Relaxed structures from a DFT study of F on O's site in Si2N2O (Cmc21)

They can include metastable forms and reference structures, such as a clean host or a free molecule. Learned potentials proposed many of the starting structures, and made any amorphous part.

A periodic cell (FN64O31Si64, charge -1), relaxed in HSE06:
160
Lattice="4.4423 8.2515 -9.7118 -4.4423 -8.2515 -9.7118 -13.327 -2.7505 0" pbc="T T T"
N -1.841 -0.617 -18.705
Si -11.755 -3.597 -16.988
Si -10.517 -0.84 -17.027
Si -7.338 -0.828 -17.013
Si -1.55 -0.805 -17.04
O -8.924 -1.128 -16.836
O -13.32 -3.9 -16.707
N -2.486 -2.047 -16.257
N -11.379 -2.091 -16.224
N -6.425 -2.07 -16.244
N -6.943 0.673 -16.242
N -1.939 0.679 -16.232
Si -10.456 -4.687 -14.561
Si -7.314 -4.677 -14.57
Si -11.753 -1.935 -14.559
Si -6.025 -1.918 -14.577
Si -2.867 -1.913 -14.588
Si -10.472 0.825 -14.574
Si -7.32 0.83 -14.572
Si -1.569 0.822 -14.57
O -4.447 -1.602 -14.36
O -8.887 -4.361 -14.337
O -8.896 1.142 -14.344
O 0.003 1.135 -14.311
N -10.825 -6.195 -13.801
N -11.37 -3.44 -13.802
N -6.415 -3.418 -13.823
N -2.485 -3.417 -13.823
N -10.841 -0.68 -13.808
N -6.94 -0.673 -13.812
N -1.952 -0.679 -13.806
N -6.397 2.071 -13.811
N -2.484 2.069 -13.809
Si -2.882 -3.566 -12.155
Si -10.433 -6.351 -12.13
Si -7.278 -6.346 -12.125
Si -11.738 -3.587 -12.131
Si -6.047 -3.569 -12.148
Si -10.466 -0.813 -12.137
Si -7.318 -0.816 -12.141
Si -1.563 -0.83 -12.139
Si -6.009 1.929 -12.139
Si -2.863 1.923 -12.14
Si -1.576 4.68 -12.14
Si 1.57 4.7 -12.131
O -4.463 -3.81 -11.972
O -8.863 -6.7 -11.899
O -13.314 -3.899 -11.895
O -8.892 -1.121 -11.903
O -4.436 1.599 -11.909
O -0.004 4.37 -11.901
N -15.317 -7.574 -11.392
N -11.406 -7.57 -11.384
N -10.804 -4.83 -11.382
N -6.994 -4.797 -11.409
N -11.369 -2.071 -11.381
N -6.416 -2.062 -11.383
N -2.481 -2.07 -11.382
N -10.845 0.692 -11.381
N -6.933 0.688 -11.383
N -1.939 0.681 -11.383
N -6.372 3.437 -11.383
N -2.491 3.431 -11.384
N 1.949 6.205 -11.388
F -4.768 -5.77 -10.246
Si -5.601 -7.233 -9.778
Si -16.468 -10.229 -9.694
Si -14.99 -7.473 -9.71
Si -11.803 -7.44 -9.713
Si -10.439 -4.695 -9.705
Si -7.269 -4.716 -9.707
Si -11.741 -1.922 -9.71
Si -6.026 -1.922 -9.716
Si -2.876 -1.924 -9.716
Si -7.309 0.835 -9.711
Si -1.567 0.825 -9.711
Si -10.463 0.855 -9.711
Si -6.013 3.591 -9.705
Si -2.861 3.586 -9.711
Si -1.538 6.343 -9.715
Si 1.632 6.417 -9.704
O -13.393 -7.218 -9.466
O -4.45 -1.597 -9.493
O 0.009 1.125 -9.468
O -8.883 1.15 -9.479
O -4.433 3.898 -9.464
O 0.03 6.678 -9.478
O -8.861 -4.457 -9.432
N -15.466 -8.954 -8.951
N -11.367 -8.932 -8.961
N -10.899 -6.183 -8.954
N -11.341 -3.425 -8.957
N -6.412 -3.416 -8.956
N -2.507 -3.424 -8.953
N -10.843 -0.66 -8.957
N -6.937 -0.672 -8.954
N -1.957 -0.679 -8.955
N -6.377 2.067 -8.957
N -2.48 2.076 -8.958
N -1.929 4.828 -8.964
N 1.962 4.861 -8.962
N -6.821 -6.198 -8.946
N -6.952 4.8 -8.942
Si -10.459 -6.341 -7.297
Si -7.289 -6.349 -7.321
Si -11.741 -3.58 -7.289
Si -6.034 -3.583 -7.29
Si -2.885 -3.577 -7.285
Si -10.465 -0.814 -7.286
Si -7.316 -0.827 -7.285
Si -1.569 -0.831 -7.286
Si -6.006 1.916 -7.284
Si -2.86 1.923 -7.287
Si -1.572 4.681 -7.288
Si 1.579 4.702 -7.295
O -8.88 -6.655 -7.103
O -13.318 -3.898 -7.068
O -8.892 -1.131 -7.051
O -4.458 -3.882 -7.04
O -4.432 1.599 -7.05
O 0.003 4.382 -7.045
N -15.305 -7.582 -6.529
N -10.828 -4.83 -6.531
N -6.944 -4.832 -6.532
N -11.372 -2.071 -6.531
N -6.41 -2.076 -6.525
N -2.49 -2.073 -6.526
N -10.844 0.69 -6.528
N -6.926 0.673 -6.522
N -1.942 0.678 -6.531
N -6.387 3.414 -6.518
N -2.487 3.431 -6.533
Si -10.455 -4.677 -4.859
Si -7.31 -4.684 -4.864
Si -11.752 -1.924 -4.857
Si -6.026 -1.927 -4.856
Si -2.873 -1.919 -4.854
Si -10.462 0.828 -4.854
Si -7.312 0.822 -4.851
Si -1.575 0.827 -4.853
O -8.882 -4.369 -4.614
O -4.451 -1.604 -4.628
O -8.885 1.143 -4.625
O 0.001 1.136 -4.631
N -11.365 -3.429 -4.103
N -6.398 -3.434 -4.1
N -2.5 -3.428 -4.098
N -10.844 -0.678 -4.094
N -6.954 -0.689 -4.093
N -1.956 -0.677 -4.102
N -2.494 2.072 -4.104
Si -11.761 -3.586 -2.43
Si -10.511 -0.846 -2.404
Si -7.347 -0.834 -2.421
Si -1.553 -0.813 -2.425
O -13.32 -3.978 -2.233
O -8.922 -1.157 -2.178
N -11.459 -2.078 -1.659
N -6.399 -2.065 -1.671
N -1.837 0.705 -1.693

A periodic cell (FN64O31Si64, net moment 1 μB), relaxed in HSE06:
160
Lattice="4.4423 8.2515 -9.7118 -4.4423 -8.2515 -9.7118 -13.327 -2.7505 0" pbc="T T T"
N -1.96 -0.683 -18.668
Si -11.762 -3.58 -16.995
Si -10.457 -0.831 -17.002
Si -7.306 -0.845 -16.983
Si -1.583 -0.823 -16.997
O -13.337 -3.885 -16.752
O -8.885 -1.156 -16.769
N -11.381 -2.069 -16.25
N -6.391 -2.091 -16.232
N -2.499 -2.069 -16.243
N -6.92 0.666 -16.234
N -1.972 0.685 -16.247
Si -10.455 -4.679 -14.573
Si -7.314 -4.677 -14.566
Si -11.758 -1.909 -14.586
Si -6.017 -1.932 -14.565
Si -2.875 -1.923 -14.573
Si -10.447 0.828 -14.572
Si -7.304 0.821 -14.569
Si -1.584 0.835 -14.579
O -8.884 -4.351 -14.337
O -4.446 -1.618 -14.325
O -8.876 1.141 -14.327
O -0.007 1.147 -14.348
N -10.825 -6.181 -13.804
N -11.364 -3.413 -13.842
N -6.393 -3.436 -13.808
N -2.482 -3.424 -13.813
N -10.835 -0.674 -13.816
N -6.932 -0.685 -13.809
N -1.976 -0.666 -13.824
N -6.394 2.071 -13.811
N -2.501 2.077 -13.817
Si -11.766 -3.538 -12.192
Si -1.596 -0.809 -12.156
Si -10.482 -6.308 -12.111
Si -7.329 -6.322 -12.134
Si -6.002 -3.573 -12.143
Si -2.858 -3.575 -12.143
Si -10.453 -0.825 -12.144
Si -7.31 -0.832 -12.138
Si -6.025 1.923 -12.141
Si -2.883 1.927 -12.146
Si -1.568 4.661 -12.145
Si 1.578 4.669 -12.145
O -13.344 -3.819 -11.97
O -8.903 -6.597 -11.883
O -4.431 -3.887 -11.905
O -8.882 -1.152 -11.906
O -4.453 1.612 -11.906
O 0.006 4.342 -11.911
N -15.283 -7.579 -11.383
N -11.377 -7.594 -11.371
N -10.943 -4.813 -11.395
N -6.911 -4.82 -11.381
N -11.389 -2.053 -11.392
N -6.378 -2.069 -11.38
N -2.472 -2.073 -11.385
N -10.819 0.684 -11.385
N -6.936 0.675 -11.383
N -1.983 0.68 -11.382
N -6.403 3.426 -11.382
N -2.496 3.426 -11.385
N 1.95 6.175 -11.387
Si -11.59 -4.854 -9.784
Si -16.214 -10.193 -9.714
Si -14.935 -7.455 -9.709
Si -11.784 -7.529 -9.701
Si -6.028 -7.437 -9.72
Si -7.215 -4.666 -9.71
Si -11.767 -1.892 -9.717
Si -5.976 -1.909 -9.714
Si -2.839 -1.917 -9.713
Si -10.445 0.827 -9.713
Si -7.303 0.821 -9.71
Si -1.577 0.837 -9.718
Si -6.017 3.574 -9.712
Si -2.876 3.567 -9.713
Si -1.557 6.288 -9.714
Si 1.579 6.317 -9.715
O -4.458 -7.125 -9.493
O -4.408 -1.568 -9.484
O -8.873 1.138 -9.465
O -0.014 1.213 -9.518
O -4.446 3.905 -9.479
O 0.008 6.622 -9.475
O -13.358 -7.267 -9.448
F -8.738 -4.307 -9.439
N -6.921 -6.177 -8.96
N -6.31 -3.426 -8.956
N -2.488 -3.43 -8.955
N -6.917 -0.684 -8.953
N -1.911 -0.679 -8.953
N -6.382 2.064 -8.956
N -2.518 2.058 -8.954
N -6.948 4.808 -8.956
N -1.932 4.787 -8.955
N 1.962 4.818 -8.954
N -11.359 -8.994 -8.94
N -15.329 -8.945 -8.946
N -10.96 -6.22 -8.945
N -11.431 -3.383 -8.914
N -10.829 -0.675 -8.95
Si -10.487 -6.311 -7.305
Si -7.326 -6.32 -7.295
Si -5.989 -3.577 -7.273
Si -2.857 -3.578 -7.28
Si -10.443 -0.819 -7.28
Si -7.3 -0.83 -7.282
Si -1.564 -0.821 -7.273
Si -6.016 1.921 -7.283
Si -2.877 1.919 -7.28
Si -1.563 4.657 -7.281
Si 1.581 4.671 -7.284
Si -11.758 -3.543 -7.241
O -8.906 -6.623 -7.105
O -13.326 -3.881 -6.981
O -4.424 -3.907 -7.014
O -8.873 -1.151 -7.05
O -4.447 1.606 -7.029
O 0.011 4.343 -7.042
N -15.259 -7.571 -6.532
N -10.849 -4.815 -6.523
N -6.937 -4.815 -6.537
N -6.377 -2.071 -6.527
N -2.491 -2.068 -6.531
N -11.367 -2.046 -6.504
N -10.814 0.688 -6.525
N -6.933 0.677 -6.524
N -1.952 0.683 -6.522
N -6.399 3.426 -6.53
N -2.489 3.421 -6.523
Si -10.463 -4.674 -4.856
Si -7.317 -4.669 -4.863
Si -6.007 -1.925 -4.854
Si -2.864 -1.924 -4.858
Si -10.445 0.831 -4.851
Si -1.575 0.831 -4.85
Si -11.755 -1.911 -4.838
Si -7.301 0.828 -4.849
O -8.889 -4.351 -4.625
O -4.436 -1.609 -4.612
O -8.874 1.142 -4.605
O -0.003 1.156 -4.607
N -11.381 -3.427 -4.096
N -6.39 -3.433 -4.104
N -2.483 -3.43 -4.103
N -10.83 -0.672 -4.091
N -6.929 -0.685 -4.1
N -1.948 -0.68 -4.102
N -2.504 2.069 -4.093
Si -11.76 -3.579 -2.427
Si -10.452 -0.833 -2.423
Si -7.306 -0.842 -2.432
Si -1.58 -0.828 -2.431
O -13.334 -3.886 -2.184
O -8.88 -1.159 -2.191
N -11.376 -2.076 -1.67
N -6.385 -2.087 -1.673
N -1.976 0.674 -1.674

A periodic cell (FN64O31Si64, charge +1), relaxed in HSE06:
160
Lattice="4.4423 8.2515 -9.7118 -4.4423 -8.2515 -9.7118 -13.327 -2.7505 0" pbc="T T T"
N -1.95 -0.681 -18.668
Si -11.749 -3.576 -16.996
Si -7.31 -0.851 -17.002
Si -1.571 -0.85 -17.002
Si -10.458 -0.824 -16.996
O -13.327 -3.874 -16.749
O -8.88 -1.124 -16.75
N -11.37 -2.07 -16.24
N -6.387 -2.076 -16.239
N -2.496 -2.074 -16.238
N -6.902 0.662 -16.226
N -1.98 0.663 -16.225
Si -10.456 -4.671 -14.57
Si -7.315 -4.675 -14.57
Si -11.75 -1.922 -14.571
Si -6.012 -1.931 -14.565
Si -2.871 -1.93 -14.564
Si -10.46 0.828 -14.57
Si -7.311 0.819 -14.544
Si -1.571 0.819 -14.543
O -8.881 1.147 -14.351
O -0.002 1.151 -14.35
O -8.885 -4.35 -14.327
O -4.442 -1.597 -14.334
N -10.832 -6.179 -13.813
N -11.382 -3.429 -13.813
N -6.388 -3.435 -13.812
N -2.496 -3.433 -13.809
N -10.833 -0.678 -13.812
N -6.934 -0.686 -13.809
N -1.95 -0.685 -13.807
N -6.385 2.069 -13.812
N -2.5 2.069 -13.811
Si -10.456 -6.328 -12.146
Si -7.316 -6.331 -12.146
Si -11.759 -3.576 -12.143
Si -6.01 -3.581 -12.142
Si -2.87 -3.581 -12.137
Si -10.456 -0.828 -12.14
Si -7.314 -0.833 -12.135
Si -1.573 -0.834 -12.132
Si -6.014 1.921 -12.132
Si -2.871 1.921 -12.131
Si -1.568 4.672 -12.136
Si 1.574 4.67 -12.141
O -8.886 -6.646 -11.89
O -13.328 -3.901 -11.898
O -4.442 -3.904 -11.896
O -8.885 -1.152 -11.901
O -4.442 1.601 -11.901
O 0.002 4.35 -11.902
N -15.272 -7.572 -11.382
N -11.377 -7.573 -11.389
N -10.834 -4.821 -11.385
N -6.937 -4.824 -11.384
N -11.38 -2.071 -11.385
N -6.39 -2.075 -11.383
N -2.498 -2.073 -11.381
N -10.831 0.679 -11.384
N -6.939 0.678 -11.385
N -1.945 0.678 -11.384
N -6.39 3.43 -11.385
N -2.495 3.431 -11.385
N 1.947 6.179 -11.385
Si -16.192 -10.175 -9.711
Si -14.903 -7.423 -9.711
Si -11.769 -7.442 -9.73
Si -6 -7.443 -9.731
Si -10.459 -4.659 -9.723
Si -7.312 -4.661 -9.723
Si -11.756 -1.914 -9.716
Si -6.014 -1.915 -9.715
Si -2.872 -1.923 -9.71
Si -10.455 0.829 -9.713
Si -7.314 0.831 -9.712
Si -1.572 0.827 -9.71
Si -6.013 3.579 -9.712
Si -2.872 3.578 -9.712
Si -1.567 6.323 -9.715
Si 1.57 6.323 -9.716
O -13.327 -7.103 -9.464
O -4.441 -7.101 -9.468
O -8.885 -4.384 -9.454
O -4.444 -1.607 -9.466
O 0 1.144 -9.468
O -8.885 1.151 -9.47
O -4.442 3.902 -9.473
O 0.001 6.656 -9.467
N -15.272 -8.931 -8.955
N -11.375 -8.932 -8.956
N -10.843 -6.183 -8.962
N -6.927 -6.185 -8.962
N -11.374 -3.425 -8.955
N -6.397 -3.427 -8.955
N -2.497 -3.431 -8.954
N -10.833 -0.677 -8.956
N -6.938 -0.678 -8.957
N -1.947 -0.681 -8.956
N -6.389 2.071 -8.958
N -2.495 2.071 -8.957
N -6.938 4.821 -8.957
N -1.946 4.821 -8.957
N 1.948 4.822 -8.955
Si -10.628 -6.291 -7.301
Si -7.141 -6.292 -7.301
Si -2.871 -3.577 -7.284
Si -11.766 -3.548 -7.289
Si -6.007 -3.548 -7.289
Si -10.453 -0.821 -7.285
Si -7.316 -0.819 -7.286
Si -1.575 -0.828 -7.285
Si -6.013 1.924 -7.286
Si -2.872 1.921 -7.286
Si -1.57 4.665 -7.286
Si 1.571 4.668 -7.285
F -8.884 -6.607 -7.082
O -13.325 -3.904 -7.045
O -4.448 -3.902 -7.044
O -8.885 -1.151 -7.044
O -4.443 1.602 -7.043
O 0.001 4.351 -7.042
N -15.281 -7.571 -6.528
N -10.834 -4.81 -6.525
N -6.938 -4.81 -6.526
N -11.377 -2.063 -6.523
N -6.394 -2.063 -6.525
N -2.495 -2.072 -6.529
N -10.829 0.682 -6.526
N -6.939 0.684 -6.529
N -1.946 0.679 -6.53
N -6.392 3.431 -6.529
N -2.495 3.428 -6.529
Si -11.758 -1.914 -4.851
Si -6.012 -1.915 -4.854
Si -2.869 -1.923 -4.857
Si -10.454 0.828 -4.854
Si -7.314 0.831 -4.857
Si -1.573 0.828 -4.858
Si -10.464 -4.667 -4.836
Si -7.308 -4.668 -4.837
O -8.886 -4.36 -4.644
O -4.441 -1.606 -4.616
O -0.002 1.149 -4.614
O -8.884 1.15 -4.612
N -11.383 -3.427 -4.097
N -6.39 -3.427 -4.099
N -2.489 -3.429 -4.1
N -10.83 -0.679 -4.097
N -6.937 -0.678 -4.102
N -1.947 -0.681 -4.103
N -2.498 2.069 -4.102
Si -11.758 -3.577 -2.422
Si -10.454 -0.827 -2.426
Si -7.312 -0.832 -2.433
Si -1.574 -0.834 -2.435
O -13.329 -3.896 -2.185
O -8.882 -1.148 -2.184
N -11.379 -2.07 -1.671
N -6.387 -2.07 -1.673
N -1.952 0.676 -1.677

A periodic cell (FN64O31Si64, charge +1), relaxed in HSE06:
160
Lattice="4.4423 8.2515 -9.7118 -4.4423 -8.2515 -9.7118 -13.327 -2.7505 0" pbc="T T T"
N -1.957 -0.689 -18.666
Si -11.761 -3.58 -17.001
Si -10.465 -0.829 -16.999
Si -7.322 -0.836 -16.996
Si -1.577 -0.837 -16.993
O -13.332 -3.901 -16.757
O -8.893 -1.146 -16.758
N -11.387 -2.071 -16.246
N -6.397 -2.074 -16.244
N -2.504 -2.073 -16.239
N -6.945 0.675 -16.241
N -1.952 0.676 -16.239
Si -10.461 -4.673 -14.576
Si -7.321 -4.675 -14.576
Si -11.761 -1.918 -14.577
Si -6.022 -1.92 -14.575
Si -2.88 -1.924 -14.568
Si -10.466 0.829 -14.572
Si -7.324 0.827 -14.567
Si -1.576 0.825 -14.564
O -8.891 -4.357 -14.32
O -4.452 -1.603 -14.326
O -8.894 1.15 -14.332
O -0.005 1.145 -14.327
N -10.84 -6.18 -13.815
N -11.383 -3.428 -13.82
N -6.4 -3.43 -13.819
N -2.505 -3.431 -13.812
N -10.839 -0.68 -13.816
N -6.947 -0.681 -13.815
N -1.956 -0.682 -13.813
N -6.397 2.069 -13.816
N -2.502 2.069 -13.815
Si -10.465 -6.343 -12.153
Si -7.317 -6.344 -12.153
Si -11.777 -3.561 -12.162
Si -6.008 -3.561 -12.161
Si -2.873 -3.58 -12.141
Si -10.461 -0.824 -12.146
Si -7.325 -0.824 -12.146
Si -1.585 -0.829 -12.142
Si -6.02 1.922 -12.142
Si -2.879 1.921 -12.142
Si -1.578 4.669 -12.142
Si 1.563 4.67 -12.144
O -8.891 -6.619 -11.884
O -13.336 -3.902 -11.898
O -4.449 -3.901 -11.895
O -8.893 -1.156 -11.897
O -4.45 1.598 -11.904
O -0.007 4.349 -11.901
N -15.28 -7.572 -11.385
N -11.379 -7.577 -11.386
N -10.85 -4.819 -11.392
N -6.934 -4.82 -11.392
N -11.384 -2.071 -11.386
N -6.402 -2.072 -11.387
N -2.504 -2.072 -11.385
N -10.84 0.678 -11.386
N -6.945 0.679 -11.387
N -1.954 0.679 -11.387
N -6.397 3.429 -11.388
N -2.503 3.428 -11.388
N 1.941 6.177 -11.386
Si -16.201 -10.175 -9.715
Si -11.769 -7.455 -9.72
Si -6.011 -7.455 -9.719
Si -14.905 -7.426 -9.715
Si -10.636 -4.712 -9.731
Si -7.149 -4.713 -9.731
Si -11.763 -1.902 -9.72
Si -6.025 -1.901 -9.721
Si -2.876 -1.928 -9.714
Si -10.463 0.832 -9.715
Si -7.322 0.835 -9.716
Si -1.585 0.824 -9.715
Si -6.02 3.579 -9.716
Si -2.878 3.576 -9.716
Si -1.575 6.318 -9.716
Si 1.561 6.321 -9.715
O -13.328 -7.102 -9.475
O -4.452 -7.1 -9.475
F -8.892 -4.397 -9.512
O -4.454 -1.628 -9.469
O -8.893 1.149 -9.473
O -0.007 1.123 -9.468
O -4.449 3.898 -9.474
O -0.007 6.651 -9.475
N -15.281 -8.932 -8.959
N -11.383 -8.941 -8.956
N -10.839 -6.193 -8.956
N -6.943 -6.193 -8.956
N -2.495 -3.432 -8.958
N -10.838 -0.678 -8.957
N -6.947 -0.676 -8.958
N -1.964 -0.682 -8.959
N -6.397 2.071 -8.959
N -2.499 2.069 -8.959
N -6.946 4.82 -8.96
N -1.952 4.816 -8.959
N 1.938 4.818 -8.956
N -11.354 -3.415 -8.944
N -6.433 -3.414 -8.944
Si -10.469 -6.335 -7.267
Si -7.313 -6.336 -7.267
Si -11.763 -3.571 -7.262
Si -6.023 -3.57 -7.263
Si -2.874 -3.58 -7.288
Si -10.463 -0.822 -7.282
Si -7.322 -0.821 -7.284
Si -1.584 -0.83 -7.289
Si -6.019 1.923 -7.289
Si -2.878 1.919 -7.288
Si -1.578 4.668 -7.288
Si 1.563 4.672 -7.284
O -8.891 -6.643 -7.075
O -13.332 -3.902 -7.069
O -4.454 -3.899 -7.069
O -8.892 -1.155 -7.053
O -4.449 1.598 -7.046
O -0.007 4.35 -7.042
N -15.287 -7.574 -6.53
N -10.835 -4.821 -6.53
N -6.949 -4.821 -6.53
N -11.385 -2.067 -6.525
N -6.4 -2.066 -6.527
N -2.501 -2.074 -6.53
N -10.838 0.681 -6.528
N -6.946 0.683 -6.53
N -1.953 0.677 -6.532
N -6.394 3.431 -6.532
N -2.502 3.427 -6.531
Si -7.32 -4.673 -4.85
Si -11.761 -1.918 -4.851
Si -6.02 -1.919 -4.854
Si -2.878 -1.924 -4.859
Si -10.464 0.83 -4.855
Si -7.324 0.829 -4.86
Si -1.576 0.825 -4.862
Si -10.464 -4.673 -4.85
O -8.892 -4.353 -4.62
O -4.449 -1.6 -4.62
O -0.007 1.15 -4.617
O -8.892 1.152 -4.615
N -11.389 -3.43 -4.102
N -6.395 -3.43 -4.104
N -2.504 -3.431 -4.103
N -10.836 -0.679 -4.1
N -6.944 -0.677 -4.102
N -1.955 -0.681 -4.104
N -2.5 2.069 -4.103
Si -11.762 -3.579 -2.429
Si -10.463 -0.829 -2.429
Si -7.32 -0.837 -2.433
Si -1.578 -0.838 -2.435
O -13.334 -3.896 -2.186
O -8.891 -1.145 -2.184
N -11.387 -2.071 -1.675
N -6.396 -2.074 -1.676
N -1.96 0.673 -1.674

A periodic cell (FN64O31Si64, net moment 1 μB), relaxed in HSE06:
160
Lattice="4.4423 8.2515 -9.7118 -4.4423 -8.2515 -9.7118 -13.327 -2.7505 0" pbc="T T T"
N -1.912 -0.609 -18.703
Si -11.718 -3.585 -17.004
Si -10.436 -0.828 -16.997
Si -7.308 -0.828 -17.001
Si -1.552 -0.786 -17.021
O -13.308 -3.862 -16.807
O -8.871 -1.167 -16.745
N -2.469 -2.041 -16.263
N -1.96 0.712 -16.268
N -11.358 -2.074 -16.245
N -6.374 -2.064 -16.25
N -6.979 0.688 -16.249
Si -10.464 -4.676 -14.57
Si -7.315 -4.661 -14.59
Si -11.754 -1.921 -14.58
Si -6.007 -1.923 -14.576
Si -2.861 -1.913 -14.589
Si -10.46 0.827 -14.572
Si -7.323 0.824 -14.571
Si -1.577 0.843 -14.59
O -0.002 1.151 -14.361
O -8.889 -4.35 -14.347
O -4.434 -1.607 -14.346
O -8.891 1.138 -14.312
N -10.849 -6.177 -13.815
N -11.383 -3.426 -13.818
N -6.392 -3.429 -13.82
N -2.486 -3.421 -13.826
N -10.842 -0.677 -13.814
N -6.929 -0.682 -13.82
N -1.953 -0.664 -13.83
N -6.399 2.07 -13.824
N -2.494 2.079 -13.825
Si -7.352 -6.304 -12.18
Si -2.87 -3.584 -12.154
Si -1.589 -0.823 -12.156
Si -6.016 1.914 -12.156
Si -2.865 1.928 -12.153
Si -1.549 4.678 -12.153
Si -10.488 -6.315 -12.145
Si -11.773 -3.567 -12.149
Si -6.017 -3.59 -12.146
Si -10.453 -0.828 -12.146
Si -7.307 -0.839 -12.15
Si 1.593 4.679 -12.147
O -8.915 -6.612 -11.926
O -13.345 -3.881 -11.918
O -4.443 -3.914 -11.922
O -8.881 -1.154 -11.915
O -4.439 1.619 -11.917
O 0.022 4.365 -11.91
N -15.261 -7.568 -11.394
N -11.367 -7.574 -11.381
N -10.883 -4.822 -11.383
N -6.967 -4.817 -11.388
N -11.381 -2.065 -11.388
N -6.388 -2.083 -11.39
N -2.504 -2.072 -11.397
N -10.816 0.684 -11.389
N -6.923 0.664 -11.394
N -1.963 0.677 -11.392
N -6.398 3.41 -11.387
N -2.451 3.425 -11.399
N 1.974 6.185 -11.393
Si -16.099 -10.245 -9.687
Si -14.876 -7.423 -9.721
Si -11.736 -7.416 -9.711
Si -6.238 -7.314 -9.744
Si -10.5 -4.645 -9.717
Si -7.409 -4.637 -9.726
Si -11.766 -1.908 -9.719
Si -6.017 -1.947 -9.717
Si -2.87 -1.934 -9.722
Si -10.437 0.836 -9.719
Si -7.293 0.806 -9.721
Si -1.574 0.822 -9.724
Si -5.952 3.524 -9.727
Si -2.816 3.574 -9.729
Si -1.541 6.341 -9.72
Si 1.607 6.355 -9.727
F -4.913 -6.399 -9.632
O -13.305 -7.078 -9.483
O -8.953 -4.2 -9.532
O -4.445 -1.634 -9.47
O -8.863 1.139 -9.477
O -0.009 1.168 -9.495
O -4.387 3.864 -9.524
O 0.034 6.675 -9.48
N -15.213 -8.934 -8.962
N -11.36 -8.927 -8.959
N -10.808 -6.168 -8.952
N -7.261 -6.187 -8.963
N -6.41 -3.456 -8.964
N -11.433 -3.42 -8.956
N -2.484 -3.438 -8.964
N -10.839 -0.666 -8.961
N -6.939 -0.704 -8.965
N -1.952 -0.684 -8.967
N -6.348 2.028 -8.966
N -2.473 2.07 -8.96
N -1.909 4.827 -8.97
N 1.993 4.855 -8.964
N -6.784 4.769 -8.922
Si -10.491 -6.316 -7.266
Si -7.408 -6.318 -7.26
Si -11.781 -3.561 -7.281
Si -6.024 -3.591 -7.294
Si -2.874 -3.586 -7.295
Si -10.459 -0.82 -7.289
Si -7.314 -0.839 -7.293
Si -1.586 -0.828 -7.292
Si -6.004 1.91 -7.285
Si -2.859 1.932 -7.293
Si -1.547 4.683 -7.295
Si 1.6 4.696 -7.296
O -4.449 -3.912 -7.062
O -8.888 -1.15 -7.051
O 0.027 4.375 -7.058
O -13.346 -3.894 -7.029
O -4.429 1.616 -7.038
O -8.947 -6.654 -6.898
N -15.272 -7.573 -6.532
N -10.857 -4.802 -6.528
N -6.965 -4.815 -6.536
N -11.391 -2.055 -6.53
N -6.389 -2.08 -6.537
N -2.507 -2.073 -6.54
N -10.821 0.693 -6.538
N -6.928 0.666 -6.536
N -1.949 0.682 -6.538
N -6.403 3.406 -6.519
N -2.477 3.442 -6.545
Si -10.466 -4.667 -4.859
Si -7.321 -4.663 -4.859
Si -11.759 -1.916 -4.854
Si -6.009 -1.922 -4.868
Si -2.867 -1.921 -4.865
Si -10.453 0.831 -4.864
Si -7.31 0.824 -4.866
Si -1.573 0.833 -4.869
O -8.893 -4.346 -4.614
O -4.438 -1.603 -4.623
O -8.881 1.14 -4.625
O -0.004 1.16 -4.616
N -11.386 -3.427 -4.102
N -6.385 -3.427 -4.108
N -2.487 -3.424 -4.108
N -10.833 -0.674 -4.104
N -6.923 -0.678 -4.107
N -1.944 -0.675 -4.113
N -2.503 2.081 -4.126
Si -11.741 -3.575 -2.424
Si -10.435 -0.826 -2.435
Si -7.291 -0.825 -2.434
Si -1.574 -0.81 -2.439
O -13.325 -3.839 -2.186
O -8.862 -1.137 -2.202
N -11.309 -2.09 -1.671
N -6.365 -2.066 -1.679
N -2.035 0.681 -1.699
